PBE+D3 gives PbSnP2 (space group R3m) a calculated smallest direct gap of 0.711 eV.
PBE+D4 gives Ba₄P₂FCl (space group C2/m, #12) (under biaxial strain of -0.5% in the (010) plane) an energy relative to the unstrained cell of 0.257 meV/atom and a mean in-plane stress, positive in tension of -0.275 GPa.
DFT-r2SCAN gives a nanosheet of tin(IV) sulfide (SnS₂) an electron effective mass of 0.38 m_e.
PBE+U gives Fe₄EuB₄ (space group P4₂/n, #86) a magnetic moment of 0.6 μB/atom.